First-principles data

Compound  Symmetry  Case  Method  Remark  Result
AgAu2Nb  -  thin film exposing the (110) face, around 8 angstroms thick, outermost silver swapped out for zinc  r²SCAN  doubtful  mean density of states in a window of roughly ±0.2 eV centred on E_F 0.794 states/eV per atom
Zn2Pd3CuCa  Fmm2  -  GGA-PBEsol  -  formation energy -0.4 eV per atom
Hf2AsP  R-3m  -  r2SCAN-L  -  theoretical band gap 0.0 eV
In4N2PSb  Cm  -  HSE06  -  theoretical band gap 0.0 eV
zinc-blende magnesium selenide  F-43m  Ge substitutional on Mg (Ge_Mg), 1-in-27 replacement  r²SCAN  -  substitutional energy 3.4 eV
W3TaS5Se3  P3m1  neutral Cu interstitial defect (Cu_i), 36 atoms per supercell  rVV10  -  mean density of states in a window of roughly ±0.4 eV centred on E_F 0.233 states/eV per atom
BaHBr2  P2/m  -  rSCAN  doubtful  harmonic mean of the directional hole effective masses 0.957 m_e
Co4Ba4SiGe3  I4mm  -  GGA-PBEsol  -  density 5.578 g/cc; mean NN distance 2.598 Å; lattice constant a 5.610 Å; cell length c 19.51 Å; average distance d_avg from Si to the 4 nearest atoms 2.241 Å; average distance d_avg from Ge to the 4 nearest atoms 2.322 Å
L12 Pt3Cr  -  Co substitutional on Cr (Co_Cr), 1-in-8 replacement  r²SCAN  -  lattice constant a 3.892 Å; average distance from the impurity site to the 12 nearest atoms 2.752 Å; volumetric strain based on volume per atom -0.138 %
Cu4Au2Pt3  C2/m  (001)-oriented surface, 15.6 Å thick film  r²SCAN  -  surface energy γ 2.1 J/m2
FrICl2  R-3m  -  HSE06  -  electron effective mass m* 0.75 m_e
CuNi8Co4  C2/m  (100)-oriented surface, 11.6 Å thick film  r2SCAN+rVV10  -  WF 4.4 eV
Ga2CdGeO6  C2/c  -  r²SCAN  -  formation energy -1.8 eV per atom
HgK2SeTe  P21/m  -  GGA-PBEsol  -  lowest zone-center optical phonon frequency (negative if imaginary) 16.27 1/cm
SnSi2Ge3  C2/m  (110)-oriented surface, 7.9 Å layer with hydrogen surface passivation  HSEsol  -  theoretical band gap 1.5 eV
Ni6Zn2Ge  P-62m  (10-10) surface, 11.7 Å film  r2SCAN+rVV10  -  mean density of states in a window of roughly ±0.2 eV centred on E_F 0.788 states/eV per atom
HfRh6Sb  P4/mmm  neutral C interstitial, 32-atom cell  LDA  -  mean density of states in a window of roughly ±0.4 eV centred on E_F 0.704 states/eV per atom
Ga4AuPt3Ba2  P-4m2  -  r²SCAN  -  lattice constant a 4.566 Å; cell length c 10.29 Å
CoLaSr  Cmcm  (100)-oriented surface, 3.9 Å thick film  HSE06  doubtful: a label or description may not fit the structure that was computed  WF 2.7 eV
Hf3PdCoSi4  Cm  -  HSE06  -  mean density of states in a window of roughly ±0.4 eV centred on E_F 0.334 states/eV per atom; mixing energy relative to Co2Hf3Si4 and Pd2Hf3Si4 in the C2/m structure 17.97 meV per atom
NbRb2O3F  I4mm  -  GAM  -  harmonic mean of the directional hole effective masses 1.766 m_e
KLaGeSe4  P21  neutral La vacancy, 28-atom cell  HSE06  -  theoretical largest E_g near the Fermi energy 2.226 eV; theoretical E_gap (HOMO-LUMO) 0.000 eV
In6P5As  C2  -  r2SCAN+D3(BJ)-ATM  -  theoretical E_g^dir 0.924 eV
Bi2AuK5  R-3m  neutral Au antisite on the Bi site (Au_Bi), 32 atoms per supercell  optPBE-vdW  doubtful: the moment doesn't fit the electron count, so bands are partly filled on this k-mesh  total spin moment per cell 1.633 μ_B; largest on-site spin moment 0.101 μ_B
V5W4Cr  P4/mmm  (110) surface, 4.3 Å film  HSE06  doubtful: it includes the strain energy of another functional's geometry  surface energy γ 3.3 J/m2
NiCo2Ge2  P-6m2  (11-20) surface, 3.9 Å film  r²SCAN  not the ground state  mean density of states in a window of roughly ±0.2 eV centred on E_F 0.481 states/eV per atom; largest on-site spin moment 1.690 μ_B
HgLiCsSe2  I-4m2  -  r²SCAN  -  lattice constant a 4.412 Å; cell length c 14.80 Å
ScPdIn2  Cmcm  (001) surface, 10.9 Å film  LDA  doubtful: it includes the strain energy of another functional's geometry  surface energy γ 1.6 J/m2
Mo3W2S5Se5  Cm  neutral missing Se atom (v_Se) (site 5 of 5), 30 atoms per supercell  r2SCAN+D3(BJ)  -  mean outward displacement of first-shell atoms from the defect site -0.023 Å; maximum host-atom displacement 0.145 Å
Sc6Ru5Fe  Immm  neutral Sc-on-Ru antisite (site 2 of 3), 24-atom cell  LDA  -  mean density of states in a window of roughly ±0.4 eV centred on E_F 0.879 states/eV per atom; spin polarization P close to the Fermi level -16.32 %; total spin moment per cell 0.881 μ_B; largest on-site spin moment 0.543 μ_B
MgGeP2 (magnesium germanium diphosphide)  I-42d  Au substitutional on Ge (Au_Ge), 1-in-8 replacement  MACE-MPA-0+D3(BJ) (machine-learned potential)  -  substitutional energy 1.2 eV
TiZr3N4  I4/mmm  (100)-oriented surface, 6.7 Å thick film  HSE06  doubtful: it includes the strain energy of another functional's geometry  surface energy γ 1.4 J/m2